Calculated properties

At the ωB97M-V/SMD//B3LYP-D4 level, the second intermediate in the aqueous cleavage of the Ge-N bond of Ge(OH)3-NH2 (a cluster model of the oxidised surface of a nitride of Ge) by acid hydrolysis with H3O⁺ (3 further explicit waters, etchant at 1 mol/L, associative path; at this point: adduct) shows a Wiberg bond index of the Ge–N bond to the leaving group of 0.46, an IAO net charge q(Ge) of the central atom of 1.71 e and a q_IAO(leaving N) of -0.74 e.

At the ωB97M-V/SMD//B3LYP-D4 level, the intermediate in the aqueous cleavage of the Ge-N bond of Ge(OH)3-NHGe(OH)3 (a cluster model of the oxidised surface of a nitride of Ge) by H3PO4 (3 further explicit waters, etchant at 1 mol/L, associative path; at this point: adduct) shows a Wiberg bond index of the Ge–N bond to the leaving group of 0.43, an IAO net charge q(Ge) of the central atom of 1.73 e and a q_IAO(leaving N) of -0.89 e.

According to ωB97M-V/SMD//B3LYP-D4, the second intermediate in the aqueous cleavage of the Ge-N bond of Ge(OH)3-NHGe(OH)3 (a cluster model of the oxidised surface of a nitride of Ge) by OH⁻ (3 further explicit waters, etchant at 1 mol/L, associative path; at this point: adduct) has a Wiberg bond index of the Ge–N bond to the leaving group of 0.43, an IAO net charge q(Ge) of the central atom of 1.69 e and a q_IAO(leaving N) of -0.90 e.